DFT results

## indium phosphide (InP) (#186), shear displacement of 1/3[-12-10] across the (10-10) slip plane, between atomic planes 1.20 Å apart, between its closer planes
LDA on r2SCAN geometries results
remark: not checked against measurements
unstable stacking fault energy γ_usf with relaxation only normal to the slip plane: 1721 mJ/m²

## zinc selenide (ZnSe) (#216), shear displacement of 1/2[1-10] across the (111) slip plane, in the shuffle set, under 2% compressive biaxial strain in the plane
DFT (r2SCAN) results
remark: not checked against measurements
γ_usf, relaxed parallel as well as perpendicular to the slip plane: 724 mJ/m²
u_max/u_slip on the γ-line, relaxed both normal to the plane and sideways: 0.5

## boron nitride (BN) (#186), shear displacement of 1/3[-1-123] across the (11-22) slip plane, between atomic planes 0.82 Å apart
LDA on r2SCAN geometries results
remark: not checked against measurements
γ_usf, relaxed parallel as well as perpendicular to the slip plane: 6882 mJ/m²

## silicon carbide (SiC) (#216), shear displacement of 1/2[1-10] across the (111) slip plane, in the shuffle set, with 2×10²⁰ free electrons per cm³
PBEsol on r2SCAN geometries results
remark: not checked against measurements
γ_usf, relaxed parallel as well as perpendicular to the slip plane: 3344 mJ/m²

## indium nitride (InN) (#186), shear displacement of 1/3[1-100] across the (0001) slip plane, in the glide set, under 3% compressive strain along the plane's normal, counting the work against that constant stress
HSE06 on r2SCAN geometries results
remark: not checked against measurements
unstable stacking fault energy γ_usf with relaxation only normal to the slip plane: 1661 mJ/m²
GSFE at full slip (normal relaxation only): 140 mJ/m²